Computed values

H2 adsorbed on Ru(0001), with a full layer of H in fcc hollows (1.01 nm² cell) was studied in optB88-vdW//r²SCAN+rVV10 (remark: not checked against measurements), where its molecular ΔE_ads (negative for binding) equals -0.06 eV.